DFT results

We ran MACE-MPA-0 (machine-learned potential) on TaSnSe2 (P-6m2, No. 187) (-2.25% uniaxial strain along [1-100]) and found that its energy difference ΔE with respect to the unstrained lattice is 3.793 meV atom⁻¹ and its longitudinal stress in uniaxial tension (+) or compression (−) is -2.219 GPa.
We ran rVV10 on Y2H2SeS3 (Pm, No. 6) (+1.5% uniaxial strain along [010]) and found that its energy difference ΔE with respect to the unstrained lattice is 1.082 meV atom⁻¹ and its longitudinal stress in uniaxial tension (+) or compression (−) is 1.034 GPa.
We ran rigid-ion Morse (force field) on ordered Ge0.5Si0.5O2 (Cmmm, No. 65) (-1% biaxial strain in the (001) plane) and found that its energy difference ΔE with respect to the unstrained lattice is 2.734 meV atom⁻¹ and its ⟨σ∥⟩ (tension positive) is -5.054 GPa.
We ran PBEsol on Hg4CdSe2Te3 (Imm2, No. 44) (-0.5% biaxial strain in the (010) plane) and found that its energy difference ΔE with respect to the unstrained lattice is 0.348 meV atom⁻¹ and its ⟨σ∥⟩ (tension positive) is -0.351 GPa.